Computed values

- Ba2La3Te6 (barium lanthanum telluride) (C2/m): r2SCAN+rVV10 principal component of the electric field gradient at the barium site -2.70 ×10²¹ V/m², asymmetry parameter of the electric field gradient at Ba 0.02, modulus of the barium nuclear quadrupole coupling e²Qq/h 15.4 MHz, Ba NQR frequency ν_NQR (highest line) 7.71 MHz
- Pd2Pt3B2 (palladium platinum boride) (C2/m): r2SCAN worst-axis resistivity scaling figure of merit ρ_0 × λ 14.0 ×10⁻¹⁶ Ω m²
- Tl5NpS4 (thallium neptunium sulfide) (C2/m): r2SCAN+rVV10 electron occupation of the 3p subshell per sulfur atom 4.6, centre of gravity of the occupied S 3p states with respect to the Fermi energy -3.19 eV
- C18H12Cl4 (P21/c): r2SCAN+SOC VB spin splitting 0.00 meV, valence-band spin-splitting coefficient α 0.00 eV Å, spin splitting of the conduction band 0.00 meV, conduction band spin splitting parameter α_c 0.00 eV Å
- MgFe4Al8 (I4/mmm): r2SCAN worst-axis resistivity scaling figure of merit ρ_0 × λ 22.9 ×10⁻¹⁶ Ω m², transport spin polarization 13 %
- ScNiZnIn (F-43m): r2SCAN plasma frequency 4.31 eV, rms band velocity at the Fermi level 5.16 ×10⁵ m/s, electrical resistivity times electron MFP 14.1 ×10⁻¹⁶ Ω m²
- YScMg2Au4 (R-3m): r2SCAN principal component of the electric field gradient at the magnesium site 0.45 ×10²¹ V/m², asymmetry parameter of the electric field gradient at Mg 0.00, modulus of the magnesium nuclear quadrupole coupling e²Qq/h 2.15 MHz, Mg NQR frequency ν_NQR (highest line) 0.646 MHz
- La4ScTe7 (lanthanum scandium telluride) (Cm): r2SCAN+rVV10 Fermi-level density of states 0.19 per eV per atom
- Ag3Au3Sn2 intermetallic (C2/m): r2SCAN 400–700 nm absorption cross section per volume of a sphere in water in the small-particle limit 14 μm²/μm³, 700–1350 nm absorption cross section per volume of a sphere in water in the small-particle limit 3.4 μm²/μm³
- Pd3Au3Te8 (palladium gold telluride) (R-3m): r2SCAN+rVV10 Fermi-level density of states 0.59 per eV per atom
- Li2RuH6 (Immm): r2SCAN shifted to the HSE06 gap calculated absorption onset energy minus bandgap 0.77 eV, lowest photon energy with direct absorption coefficient α_dir ≥ 10 μm⁻¹ 3.01 eV, direct absorption coefficient at 589 nm 0.00 per μm, ideal solar cell efficiency η (thickness L = 0.5 μm, direct absorption) 4.0 %
- NiPt2 intermetallic (Pnma): r2SCAN Fermi-level density of states 0.65 per eV per atom
- HgCsAsS3 (P21/c): r2SCAN+rVV10 calculated band gap E_g 2.23 eV
- Mg3MnTe4 (magnesium manganese telluride) (P-4m2): r2SCAN+SOC magnetocrystalline anisotropy K -0.0094 MJ/m³, magnetocrystalline anisotropy (MCA) -0.015 meV per magnetic atom
- BaPd6As2 (P4/mmm): r2SCAN real part of the dielectric function at 633 nm -5.6, Im(ε) at 633 nm 20
- Sr5Ca5Sb6 (Amm2): r2SCAN+rVV10 atomic volume 33.1 Å3/atom
- BaYCrO4 (barium yttrium chromium oxide) (Pnma): r2SCAN+U net magnetization 0.00 μB/atom
- MgCrNi6 intermetallic (P4/mmm): r2SCAN real part of the dielectric function at 633 nm -20, Im(ε) at 633 nm 37
- Na2SrCoV2O8 (P21/c): r2SCAN+U shifted to the HSE06 gap refractive index extrapolated to infinite wavelength 1.98, high-frequency dielectric constant ε_∞ 3.93, 589 nm refractive index 2.04, Δn(λ → ∞) 0.009, birefringence at 589 nm 0.006, Abbe number (ν_d) 22
- Y2AuZn4Ga3 intermetallic (P-4m2): r2SCAN C11 144 GPa, C12 48.0 GPa, C13 76.0 GPa, C33 144 GPa, C44 44.2 GPa, C66 41.6 GPa
- NbICl3 (Immm): r2SCAN+rVV10 electron effective mass along the c axis 1.9 m₀, b-axis electron effective mass 4.7 m₀, electron effective mass along the a axis 5.0 m₀
- Cu4(NH3)(CN2)2 (P63mc): r2SCAN shifted to the HSE06 gap refractive index extrapolated to infinite wavelength 2.27, high-frequency dielectric constant ε_∞ 5.15, 589 nm refractive index 2.43, Δn(λ → ∞) 0.237, birefringence at 589 nm 0.203, Abbe number (ν_d) 9.3
- Ni2ScGeO6 (P1): r2SCAN+U electron density-of-states effective mass 7.0 m₀, effective density of states in the conduction band at room temperature 4.6e+20 cm^-3, energy difference from the first conduction band to the next with the same spin 1.74 eV, effective hole mass 8.4 m₀, density of states effective mass of holes 7.9 m₀, valence band effective density of states N_v at room temperature 5.6e+20 cm^-3
- CsLiMgS2 (cesium lithium magnesium sulfide) (C2/m): r2SCAN+rVV10 shifted to the HSE06 gap lowest photon energy with direct absorption coefficient α_dir ≥ 1 μm⁻¹ 4.37 eV, calculated absorption onset energy minus bandgap 0.07 eV, lowest photon energy with direct absorption coefficient α_dir ≥ 10 μm⁻¹ 5.07 eV, direct absorption coefficient at 589 nm 0.00 per μm, ideal solar cell efficiency η (thickness L = 0.5 μm, direct absorption) 0.0 %
- C4H8B8N2 (C2/c): r2SCAN+rVV10 C46 -0.4 GPa
- PtK2I2Br4 (I4/mmm): r2SCAN+rVV10 modulus of the iodine nuclear quadrupole coupling e²Qq/h 1320 MHz, I NQR frequency ν_NQR (highest line) 396 MHz, principal component of the electric field gradient at the bromine site 55.4 ×10²¹ V/m², asymmetry parameter of the electric field gradient at Br 0.01, modulus of the bromine nuclear quadrupole coupling e²Qq/h 414 MHz, Br NQR frequency ν_NQR (highest line) 207 MHz
- Ca2PdF6 (P42/mnm): r2SCAN shifted to the HSE06 gap n_⊥c (λ = 589 nm) 1.50, RI at 589 nm (along c) 1.53
- BaPdCuSn2 intermetallic (P4/nmm): r2SCAN bare conduction-electron plasma energy E_p 4.77 eV, lowest unscreened intraband plasma energy over electric-field directions 3.52 eV, lowest-energy plasmon 11.50 eV, Q_LSP (−ε′/ε″) at 633 nm 0.80, solar absorptivity of the opaque material 38 %, visible transmittance T_vis at a film thickness of 10 nm 45 %
- Ca4Al6CrO16 (calcium aluminum chromium oxide) (I-4): r2SCAN energy above the convex hull 22 meV/atom, cohesion energy 6.05 eV per atom, mass density 2.62 g/cc
- K2ThS3 (potassium thorium sulfide) (C2/m): r2SCAN+rVV10 energy separation between the two highest valence bands 0.00 eV
- NaPb2LaCl8 (sodium lead lanthanum chloride) (P2/m): r2SCAN+rVV10 energy above the convex hull 93 meV/atom, cohesion energy 3.80 eV per atom, mass density 3.90 g/cc, ΔH_f (incl. SOC) -1.906 eV per atom
- AgSe2 (silver selenide) (C2/m): r2SCAN+rVV10 worst-axis resistivity scaling figure of merit ρ_0 × λ 222 ×10⁻¹⁶ Ω m²